Calculated properties

Q: What does r2SCAN give for HfO₂ (polar orthorhombic, No. 29) doped with In and Nb on 3.12% and 3.12% of the cation sites respectively (stress-free, single Hf₃₀InNbO₆₄ special quasirandom structure, lowest-barrier path found without constraints for polarization reversal in 32 formula units) (remark: not checked against measurements)?
A: The switching barrier is 64.1 meV per formula unit.

Task: estimate the r2SCAN result for wurtzite GaN with Mg on 8.33% of the cation sites and Zr on 8.33% of the cation sites (stress-free, one quasi-random Ga40Mg4Zr4N48 cell, uniform polarization reversal through the layered hexagonal structure) (remark: not checked against measurements).
Answer: switching barrier 346.5 meV per formula unit, energy of the reversed state relative to the start, with the dopants left in place 3.0 meV per formula unit and spontaneous polarization (half the charge switched along c) 125.5 μC/cm²